First-principles data

[rev-vdW-DF2] the reaction SiHN(C(CH3)(NCH3))(CH3)* → SiN(C(CH3)(NCH3))(CH3)* + H* on Ru(0001) (remark: this method missed its lab check): activation energy from the adsorbed reactant = 0.22 eV